First-principles data

ZrRuSi on ZnS(110) was studied in r2SCAN, where its interface energy equals 0.70 J m-2.

Within r2SCAN, yttrium monosilicide in contact with InGaAs2(110) is found to have an interface energy of -0.58 J m-2.

Within r2SCAN, La2Sb on ZnO(10-10) is found to have an interface energy of -3.02 J m-2.

Er3Si5 in contact with silicon(111), with Ga segregated at the interface was studied in r2SCAN, where its interface energy equals 0.31 J m-2.

HfPt3 on ZnS(001) was studied in r2SCAN, where its interface energy equals 1.51 J m-2.

Within r2SCAN, WIr3 in contact with cadmium telluride (001) is found to have an interface energy of 1.53 J m-2.

Within r2SCAN, Cr3Ge in contact with AlGaAs2(001) is found to have an interface energy of 1.82 J m-2.

Within r2SCAN, Zr2Ag on BeTe(001) is found to have an interface energy of 0.10 J m-2.

ditantalum silicide in contact with silicon(100), with Mg segregated at the interface was studied in r2SCAN, where its interface energy equals 1.39 J m-2.

Within r2SCAN, dinickel germanide in contact with 3C-SiC(100) is found to have an interface energy of 1.55 J m-2.

Within r2SCAN, HfPd3 on ZnS(001) is found to have an interface energy of 1.02 J m-2.

Within r2SCAN, ScCo in contact with boron phosphide (001) is found to have an interface energy of 0.52 J m-2.

Within r2SCAN, HfSi2 on CdS(10-10) is found to have an interface energy of -0.57 J m-2.

cobalt distannide in contact with zinc oxide (0001) was studied in r2SCAN, where its interface energy equals 0.80 J m-2.

Within r2SCAN, scandium arsenide in contact with diamond(100) is found to have an interface energy of 4.68 J m-2.

Within r2SCAN, Ni3Sb on β-Ga2O3(001) is found to have an interface energy of 1.64 J m-2.